Computed values

formula & space group & functional & remark & formation energy [eV/atom] \\
\hline
Mn3Fe3Pt2Ni2 & P4mm & PET-OMat-S (machine-learned potential) & - & -0.1 \\
ordered CuSr$_{0.5}$Ca$_{0.5}$MgSiN$_{3}$ & C2, no. 5 & MACE-MPA-0+D3(BJ) (machine-learned potential) & - & -0.9 \\
MgZrNi$_{2}$Sb$_{2}$ & R3m, no. 160 & WC & doubtful: it includes the strain energy of another functional's geometry & -0.7 \\
Mo3B4 & Immm & hybrid DFT (HSE06) & - & -0.4 \\
Au$_{3}$In & Pmmn, no. 59 & MACE-MPA-0 (machine-learned potential) & - & -0.1 \\
Co$_{6}$BPb$_{2}$ & P$\bar{6}$2m, no. 189 & vdW-DF-cx & doubtful: it includes the strain energy of another functional's geometry & 0.3 \\
FeRuAg$_{2}$O$_{8}$ & I$\bar{4}$, no. 82 & DFT-PBEsol & - & -0.6 \\
Cs$_{2}$CdSnTeSe$_{3}$ & P2$_{1}$, no. 4 & hybrid DFT (HSE06) & - & -0.9 \\